DFT results

With rev-vdW-DF2, we obtain for zirconium monobromide (R-3m) a magnetic moment of 0.00 μ_B/atom.